DFT results

1. NaLi₃C₄ (Pmm2, no. 25): MACE-MPA-0+D3(BJ) (machine-learned potential) enthalpy of mixing ΔH_mix from the Immm end members LiC and NaC 45.66 meV per atom